Computed values

Q: What does PBEsol+DMFT at 600 K with a fixed double counting, paramagnetic give for YSc$_5$Fe$_{10}$Be$_2$ (Imm2) (double counting: fixed, bands: pbesol, kelvin: 600)?
A: The energy gap from paramagnetic DMFT is 0.0 eV, the DMFT quasiparticle mass enhancement m*/m$_b$ is 2.22, the DMFT Sommerfeld coefficient per mole of formula units is 138.2 mJ/(mol K²), the largest long-lived local moment along one axis in paramagnetic DMFT is 1.15 Bohr magnetons and the maximum instantaneous local moment along a single axis (DMFT) is 2.10 Bohr magnetons.